Computed values

Within r2SCAN+rVV10, the (001) facet of monoclinic CeTl2P2S7 (space group P21/c) (outermost layer S, subsurface S and Tl, from the bulk band edges) is found to have an ionization energy of 5.12 eV.